DFT results

| compound | symmetry | system | method | result |
|---|---|---|---|---|
| rhombohedral Y₂NiZnO₆ | R-3, no. 148 | (11-20) surface plane, 8.1 Å thick | vdW-DF2 | EA 6.2 eV |
| orthorhombic ZrCoGa₂ | Cmcm, no. 63 | (001) surface plane, 9.5 Å thick | GGA-PBEsol | surface energy σ 2.1 J m⁻² |